Simulation summary

Task: estimate the ωB97X-D3(BJ) result for gaseous RhHCl (name: chlorohydridorhodium).
Answer: rhodium–hydrogen distance 1.507 Å, rhodium–chlorine distance 2.211 Å and angle Cl-Rh-H 93 °

Task: estimate the ωB97X-D3(BJ) result for gaseous RhH(PF3)4⁻ (doublet, anion of: hydridotetrakis(trifluorophosphine)rhodium).
Answer: rhodium–hydrogen distance 1.639 Å, min. Rh-P distance (centre to ligand) 2.164 Å, maximum centre-to-ligand Rh–P distance 2.488 Å, minimum bond angle θ(H–Rh–P) 84 °, largest angle subtended at Rh by H and P 179 ° and smallest P–Rh–P valence angle 95 °

Q: What does ωB97X-D3(BJ) give for the vapor-phase ligand metathesis of RhCl₃ with Si₂H₆ giving RhHCl₂ and SiH₃SiH₂Cl?
A: The interatomic distance R(Rh-H) of the newly created bond in the first product is 1.51 Å, the Mayer bond index for the Rh-H bond formed in the first product is 0.94, the charge on Rh in the first product from Hirshfeld population analysis is 0.44 e, the r_Si–Cl (new bond in product 2) is 2.06 Å, the MBO of the newly formed Si–Cl bond in product 2 is 1.11 and the Hirshfeld charge of the reaction-site Si atom in the second product is 0.25 e.

Q: What does ωB97X-D3(BJ) give for gaseous RhHCl2⁺ (quartet, rearranged, cation of: dichlorohydridorhodium)?
A: The rhodium–hydrogen distance is 3.024 Å and the shortest Rh–Cl interatomic distance is 2.135 Å.

Q: What does ωB97X-D3(BJ) give for gaseous RhH(PF3)2 (name: hydridobis(trifluorophosphine)rhodium)?
A: The rhodium–hydrogen distance is 1.519 Å, the distance between the central Rh atom and a coordinating P atom is 2.180 Å, the angle H-Rh-P is 81 ° and the angle P-Rh-P is 143 °.

Task: estimate the ωB97X-D3(BJ) result for an intermediate in the oxidative addition reaction RhCl₃ + SiH₄ → RhH(SiH₃)Cl₃ in the gas phase (singlet, with both the old and the new bonds).
Answer: r_Rh–H (extra reactant–reactant bond) 1.83 Å, Rh–H Mayer BO (additional inter-reactant bond) 0.28 and sum of Hirshfeld charges on the atoms of the first reactant -0.22 e

Task: estimate the PBE0-D3(BJ) result for gaseous RhHI2 (remark: a ground state's spin is unsure).
Answer: r(Rh-H) between the central atom and the ligand 1.497 Å, r(Rh-I) between the central atom and the ligand 2.458 Å, partial charge on the central Rh from IAO population analysis 0.27 e and q_Bader(Rh), central atom 0.22 e

Task: estimate the ωB97X-D3(BJ) result for gaseous RhH(OAc)2⁻ (doublet, anion of: bis(acetato)hydridorhodium).
Answer: distance between the central Rh atom and a coordinating H atom 1.539 Å, min. Rh-O distance (centre to ligand) 2.073 Å, maximum centre-to-ligand Rh–O distance 2.714 Å, minimum bond angle θ(H–Rh–O) 88 °, largest angle subtended at Rh by H and O 157 ° and smallest O–Rh–O valence angle 54 °

Q: What does ωB97X-D3(BJ) give for an intermediate of the gas-phase oxidative addition Rh(acac) + SiH2Cl2 → Rh(SiH2Cl)(acac)Cl (triplet, with both the old and the new bonds, off the path; acac: acetylacetonate)?
A: The r_Rh–H (extra reactant–reactant bond) is 1.69 Å, the Rh–H Mayer BO (additional inter-reactant bond) is 0.48, the sum of Hirshfeld charges on the atoms of the first reactant is 0.04 e and the integrated spin density on the atoms of reactant 1 is 1.87.